At the HSE06 level, Zr substituting for La (next to 3 Rh) in La8Rh3Co (space group R-3m) (1 in 16) shows a density of states within about 0.4 eV of the Fermi level of 0.813 states/eV per atom.
At the LDA level, a neutral V_{Ti} center in TiIr2Cu (space group P4/mmm, #123) (supercell of 32 atoms) shows a density of states within about 0.4 eV of the Fermi level of 0.845 states/eV per atom.
According to r2SCAN, a neutral Rh_{Ag} center in Ag2RhCl6 (space group R-3, #148) (supercell of 36 atoms) has a density of states within about 0.4 eV of the Fermi level of 0.603 states/eV per atom.
At the r²SCAN+SOC level, ZrWC2 (space group P3, #143) shows a density of states within about 0.4 eV of the Fermi level of 0.400 states/eV per atom.
According to HSE06, SrPd12 (space group Immm, #71) has a density of states within about 0.4 eV of the Fermi level of 0.903 states/eV per atom.
According to rVV10, ordered PtSe1.5Te0.5 (space group C2/m, #12) has a density of states within about 0.4 eV of the Fermi level of 0.339 states/eV per atom.
At the HISS level, Ti3SnN (space group Cmcm, #63) shows a density of states within about 0.4 eV of the Fermi level of 0.380 states/eV per atom.
At the N12 level, a neutral V_{Au} center in TiAu4Zn3 (space group P4/mmm, #123) (supercell of 32 atoms) shows a density of states within about 0.4 eV of the Fermi level of 0.554 states/eV per atom.
At the mTASK level, a C_{N} center (site 4 of 7) in Hf4Zr2TiN7 (space group R3m, #160) (14.3% C doping) shows a density of states within about 0.4 eV of the Fermi level of 0.276 states/eV per atom.
According to r²SCAN+SOC, a Ti_{Sc} center in Mg2Sc3Pd3 (space group P6_3/mcm, #193) (on 1 of 12 sublattice sites) has a density of states within about 0.4 eV of the Fermi level of 0.724 states/eV per atom.
According to PBEsol, Ba2Pt3Cu (space group R-3m, #166) has a density of states within about 0.4 eV of the Fermi level of 0.427 states/eV per atom, a shear modulus (Hill average) of 38.91 GPa, a Young's modulus (Hill average) of 104.1 GPa, an elastic constant C11 of 174.5 GPa, an elastic constant C12 of 80.40 GPa and an elastic constant C13 of 71.78 GPa.
At the HSE06 level, a neutral V_{La} center (site 1 of 2) in SrLaO (space group P-1, #2) (supercell of 36 atoms) shows a density of states within about 0.4 eV of the Fermi level of 0.649 states/eV per atom.
According to HSE06, NaSr2Ta3O9 (space group P-3m1, #164) has a density of states within about 0.4 eV of the Fermi level of 0.169 states/eV per atom.
At the r2SCAN level, HfRhPtZn (space group I-4m2, #119) shows a density of states within about 0.4 eV of the Fermi level of 0.279 states/eV per atom.
At the LDA level, SrGaSi (space group I41md) shows a density of states within about 0.4 eV of the Fermi level of 0.444 states/eV per atom.
At the optB86b-vdW level, Au substituting for Pt (next to 12 Pt) in Pt7Pd (space group Fm-3m) (1 in 28) shows a density of states within about 0.4 eV of the Fermi level of 1.542 states/eV per atom.
At the r²SCAN-L level, MgRuAs (space group Pnma, #62) shows a density of states within about 0.4 eV of the Fermi level of 0.446 states/eV per atom.
At the r²SCAN+SOC level, a neutral B interstitial in Pd7B3 (space group P63mc) (40-atom cell) shows a density of states within about 0.4 eV of the Fermi level of 0.321 states/eV per atom.
According to r²SCAN+SOC, Sn2SSe2Te (space group Imm2, #44) has a density of states within about 0.4 eV of the Fermi level of 0.151 states/eV per atom.
At the HSE06 level, a neutral V_{Zr} center in YZrSe3 (space group P-1, #2) (supercell of 30 atoms) shows a density of states within about 0.4 eV of the Fermi level of 0.195 states/eV per atom.
According to v2-sregTM, CuAl2-type dichromium boride has a density of states within about 0.4 eV of the Fermi level of 0.800 states/eV per atom.
At the MVS level, Pt substituting for Pd (site 1 of 3) in Sr2Pd4InAs3 (space group C222) (1 in 12) shows a density of states within about 0.4 eV of the Fermi level of 0.511 states/eV per atom.
According to BEEF-vdW, a neutral V_{Al} center (next to 9 Al, 1 Fe and 1 Mn) in MnFeAl12 (space group Amm2, #38) (supercell of 28 atoms) has a density of states within about 0.4 eV of the Fermi level of 0.377 states/eV per atom.
According to BLYP, an I_{Te} center in Ir2AuTe4 (space group Fd-3m, #227) (on 1 of 32 sublattice sites) has a density of states within about 0.4 eV of the Fermi level of 0.375 states/eV per atom.
According to HSE06, Sc2V2Ge2N (space group I4/mmm) has a density of states within about 0.4 eV of the Fermi level of 0.636 states/eV per atom.
At the PBEsol level, a Pt_{Ni} center in Co3Ni (space group P6_3/mmc, #194) (on 1 of 6 sublattice sites) shows a density of states within about 0.4 eV of the Fermi level of 0.847 states/eV per atom, a spin polarisation near the Fermi level of -54.25 %, a net spin moment of the cell of 33.41 μB and a largest spin moment on one atom of 1.712 μB.
At the optPBE-vdW level, Hf substituting for Ni in L12 PtNi3 (space group Pm-3m) (1 in 24) shows a density of states within about 0.4 eV of the Fermi level of 1.531 states/eV per atom, a spin polarisation near the Fermi level of -39.70 %, a net spin moment of the cell of 13.96 μB and a largest spin moment on one atom of 0.638 μB.
At the BEEF-vdW level, a neutral V_{S} center (site 2 of 3) in Ti2Pt2S3Se5 (space group Pm, #6) (supercell of 24 atoms) shows a density of states within about 0.4 eV of the Fermi level of 0.365 states/eV per atom.
According to vdW-DF2, a S_{Te} center in HfPtSe2Te2 (space group P-3m1, #164) (on 1 of 8 sublattice sites) has a density of states within about 0.4 eV of the Fermi level of 0.190 states/eV per atom.
According to HSE06, Ca3CoIn3Sn2 (space group P-62m, #189) has a density of states within about 0.4 eV of the Fermi level of 0.250 states/eV per atom.
At the vdW-DF3-opt1 level, RhAg8 (space group I4/mmm, #139) shows a density of states within about 0.4 eV of the Fermi level of 0.470 states/eV per atom.
According to r2SCAN, Sr2CdAl7 (space group P-4m2, #115) has a density of states within about 0.4 eV of the Fermi level of 0.215 states/eV per atom.